RhPtCa2O6 (P21/c); DFT-r2SCAN; mass per unit volume 6.90 g/cm3; decomposition energy (negative if stable) 41 meV atom⁻¹; atomization energy per atom 5.05 eV atom⁻¹; DOS at EF 0.17 per eV per atom
Cr2Na7Cl11 (C2); r2SCAN+U (remark: the magnetic order is undecided); magnetic moment 0.40 μB/atom
GdNa5O4 (Pmmn); DFT-r2SCAN (remark: the magnetic order is undecided); magnetic moment 0.70 μB/atom
Li9GeAsS (Imm2); DFT-HSE06; magnetic moment 0.00 μB/atom